HSE06 ΔSCF on r2SCAN+rVV10 geometries predicts that a C atom (bonded to 3 H and N; one of 4 alike) of intact adsorbed Mo(NtBu)2(NMe2)2 on amorphous SiO2 with 4.1 F per nm² (coverage 0.69 per nm²) (remark: not checked against measurements; one small patch, and a learned potential made the glass; the surface is metastable, as it has a lower form) has a C 1s core-level BE shift referenced to C bonded to 3 H and N in the isolated Mo(NtBu)2(NMe2)2 precursor of 0.52 eV.